Computed values

Task: estimate the HSE06 at r2SCAN's lattice result for a P atom occupying a N lattice site adjacent to F in an interstitial position in wurtzite gallium nitride in P6₃mc (Cs-symmetric defect, net charge -1) (remark: the structure may be metastable in r2SCAN).
Answer: mean distance from F to 2 Ga neighbours (for the defect's F) 1.950 Å